DFT results

Calculations on CoNi2 (P-3m1) with phonons alone in PBEsol, with the spins held in order, at 300 K yield an intrinsic (phonon-limited) resistivity ρ at 300 K of 1.85 uOhm cm and a phonon-limited electron MFP at 300 K of 70.0 nm.